Q: What does r2SCAN give for an O atom (bonded to 4 In and 1 Zn; 3.06 Å from the defect) at interstitial H (charge +1; as a hydroxyl; nearest metals Zn at 2.4 Å, In at 2.6 Å, Zn at 2.7 Å, In at 2.7 Å and In at 2.8 Å) in indium zinc oxide (amorphous, 5 In per 1 Zn) (remark: not checked against measurements; a learned potential made the glass; without the cell's charged background, about 0.2 eV higher per unit of positive charge; with the core hole its sign may differ)?
A: The O 1s binding energy shift in the initial-state approximation, relative to the O mean in the pristine film is 0.34 eV and the initial-state O 1s core-level binding energy shift relative to the same atom in the defect-free structure is 0.15 eV.

Task: estimate the r2SCAN ΔSCF on HSE06 geometries result for an In atom (bonded to 4 O at 2.04 to 2.11 Å; 1.4 Å from the defect's centre; at the interface) at an O vacancy with added 2 H (charge +2; 1.1 Å into the amorphous SiO2 from the interface) in a stack of a-SiO₂/a-InGaZnO₄ stack (model 2) (remark: atoms' shifts narrowly missed their lab check; one small model of the interface; a final state kept from drawing electrons into an empty level).
Answer: In 3d XPS peak shift toward higher binding energy from the average position inside the amorphous InGaZnO₄ before the defect is introduced 1.69 eV

Task: estimate the PBEsol result for AlN (wurtzite), Zn content 12.5% and W content 4.17% of cation sites (unstressed, one Al₄₀Zn₆W₂N₄₈ SQS, uniform polarity inversion across the flat-layer hexagonal state) (remark: the same calculation in r2SCAN+rVV10 missed its lab check; real films switch at far lower fields).
Answer: intrinsic coercive field from the maximum slope of the switching path, forward 20.8 MV/cm and backward-switching intrinsic E_c, from the steepest gradient of the energy–polarization path 20.8 MV/cm

Task: estimate the HSE06 on r2SCAN geometries result for an O atom (bonded to 4 Zn at 1.94 to 2.17 Å) in amorphous oxide with a metal composition of In:Ga:Zn = 2:1:3 (undefected host, quenched structure no. 7) (remark: such values missed their lab check; a learned potential made the glass).
Answer: ¹⁷O NMR quadrupolar coupling parameter C_Q 3.59 MHz